Computed values

orthorhombic Y3BiO4Se2 (Amm2)
functional: DFT (PBEsol)
static permittivity: 35.7

NaPO2 (Imm2)
functional: DFT (PBEsol)
static permittivity: 6.2

monoclinic zinc metastannate (C2/m)
functional: DFT (PBE)
static permittivity: 11.1

monoclinic B2AsN (Cm)
functional: DFT (PBEsol)
static permittivity: 10.0

β-germanium nitride
functional: DFT (PBE)
static permittivity: 10.3
experimental value: Ge3N4 (phase not stated): static permittivity = 6.5 (film)

O3-sodium cobalt oxide (R-3m)
functional: DFT (PBEsol)
remark: doubtful
static permittivity: 11.0

monoclinic Y3In2Al3N8 (Cm)
functional: DFT (PBEsol)
static permittivity: 44.4

KLiTaNbO6 (C2)
functional: DFT (PBEsol)
static permittivity: 13.8